First-principles data

GGA-PBEsol predicts that Zn at the coincidence-site interface formed by Ru(0001) and low (α) quartz SiO<sub>2</sub>(0001) with O termination (1 solute per 0.82 nm², 13:4 surface unit cell match, twist angle 13.9°, SiO<sub>2</sub> strain -0.9% and -0.9%) (remark: the same calculation in r2SCAN missed its lab check; an idealized interface, with no sites tried inside the SiO2; may depend strongly on the coverage; the fracture surfaces are metastable; the bare oxygen-rich face may have a lower form) has a free-surface minus interface segregation energy per solute atom (Rice-Wang, negative = embrittling), with the solute on the Ru fracture surface of -0.57 eV.
RPBE gives Si-terminated NiSi<sub>2</sub>(111)/Si-terminated 3C-SiC(111) coincidence interface with S on the Ni site (1 solute per 1.13 nm², 9:13 surface unit cell match, twist angle 13.9°, SiC strain 2.9% and 2.9%) (remark: the same calculation in r2SCAN missed its lab check; an idealized interface, with no sites tried inside the SiC; the conductor would break within itself first) a ΔW<sub>sep</sub> per solute atom (Rice-Wang), solute on the NiSi<sub>2</sub> fracture surface, negative for embrittlement of -1.33 eV.